Formula	Space group	System	Functional	Remark	Result
Pd6SiSb2	P-62m	(10-10)-oriented surface, 18.1 Å film	DFT (LDA)	-	electronic density of states near the Fermi level (within about 0.2 eV) 0.334 states/eV per atom
InSn2SbSe5	P21	Bi-on-Sn substitution (Bi_Sn) (2-fold site), 1 in 8	r2SCAN+rVV10	-	cell parameter a 4.132 Å; length of lattice vector b 12.81 Å; lattice parameter c 9.594 Å; average nearest-neighbor distance at the 2-coordinate dopant site 2.854 Å; volume change per atom 0.601 %
AlCoRu	F-43m	neutral Co vacancy (V_Co), 24-atom cell	PBEsol+DMFT	-	maximum dynamically screened moment of a d shell in the paramagnetic state 1.129 Bohr magnetons; instantaneous d-shell moment (maximum over sites) 1.763 Bohr magnetons
AlIn5P5Sb	P3m1	-	DFT-r2SCAN	-	cell parameter a 4.194 Å; lattice parameter c 20.69 Å
MnInF3	Ama2	(100)-oriented surface, 8.1 Å film	PBEsol+DMFT	not the ground state	maximum dynamically screened moment of a d shell in the paramagnetic state 4.912 Bohr magnetons; instantaneous d-shell moment (maximum over sites) 4.920 Bohr magnetons
AlB2-type ZrB2	P6/mmm	Ce-on-Zr substitution (Ce_Zr), 1 in 8	PBEsol+U	-	electronic density of states near the Fermi level (within about 0.4 eV) 0.289 states/eV per atom
PtNi5	P4/mmm	-	r2SCAN+rVV10	-	magnetic moment per atom 0.67 μB/atom
In3P2Sb	Cm	-	DFT-r2SCAN	-	cell parameter a 14.38 Å; length of lattice vector b 4.318 Å; lattice parameter c 12.28 Å